Calculated properties

compound & space group & case & method & remark & result & observed \\
\hline
PtInGa & F-43m & neutral Pt-on-Ga antisite, 24-atom cell & GGA-PBEsol & - & average nearest-neighbor outward relaxation at the defect site 0.056 Å; maximum host-atom displacement 0.056 Å & - \\
ilmenite NaBiO3 & R-3 & (11-20) surface, 11.2 Å film & r²SCAN & - & CBM depth below vacuum 5.90 eV & - \\
TaMoS$_{3}$Se & P3m1 & - & GGA-PBE & doubtful & N(E) within ~0.4 eV of E$_{F}$ 0.343 states/eV per atom & - \\
HfZrTi$_{4}$N$_{6}$ & P-1 & v$_{\mathrm{Ti}}^{×}$ defect (site 1 of 2), 24-atom supercell, referenced to the pure elements & MACE-MPA-0 (machine-learned potential) & - & ΔE$_{f}$ 3.41 eV & - \\
TlBiSe$_{2}$ (thallium bismuth diselenide) & R-3m & Bi$_{\mathrm{Tl}}^{×}$ defect, +1.2% biaxial strain in the (0001) plane of the ordered structure, 28-atom supercell & GGA-PBEsol & - & average nearest-neighbor outward relaxation at the defect site -0.176 Å; maximum host-atom displacement 0.188 Å & - \\
wurtzite zinc telluride & - & (11-20)-oriented surface, 12.8 Å thick layer & AM05 & - & E$_{vac}$ − E$_{VBM}$ 5.18 eV & ZnTe (cubic): ionisation energy = 5.76 eV (298 K, photoelectric threshold) \\
ordered Ba$_{0.5}$Sr$_{0.5}$Hf$_{0.5}$Zr$_{0.5}$O$_{3}$ & I-4 & (1 0 0)-oriented surface, 5.9 Å thick layer & GGA-PBEsol & - & CBM depth below vacuum 1.40 eV & - \\
Mg3ZnO4 & C2/m & (010) surface, 4.5 Å film & RPBE & - & CBM depth below vacuum 3.36 eV & - \\